Calculated properties

When SmEr9Bi2Pt2Sn7Ge2SiO42 (C2/m) is calculated with r2SCAN, the volume is 12.1 Å³ per atom. We ran r²SCAN+rVV10 on BeGe4Te5 (#156) and found that its volume is 26.6 Å³ per atom. We ran r²SCAN+rVV10 on indium sulfide (In4S5) (#164) and found that its volume is 24.6 Å³ per atom. When aluminum hafnium sulfide (Al2HfS4) (#156) is calculated with r²SCAN+rVV10, the volume is 22.3 Å³ per atom. When titanium tin oxide (TiSn2O4) (#135) is calculated with r²SCAN+rVV10, the volume is 15.2 Å³ per atom. We ran r²SCAN+U on samarium manganese oxide (Sm2Mn2O7) (#227) and found that its volume is 11.6 Å³ per atom. When Cu3Ag3Sn4Si6P12 (#160) is calculated with HSE06, the volume is 19.2 Å³ per atom. When Y2Hg9Ge4F24 (#147) is calculated with r²SCAN+D4, the volume is 16.5 Å³ per atom.